| crystal | symmetry | system | theory | remark | vertical photoluminescence energy for electron capture at charge +1 [eV] |
|---|---|---|---|---|---|
| rutile TiO2 | P42/mnm | Co on Ti's site, net spin 2 μB at charge +1 and 1 μB at charge 0 | HISS | one charge is never the lowest (negative U); the same atoms are lower as another defect; a lower electronic state was found; depends on the cell's size; such values missed their lab check | 1.45 |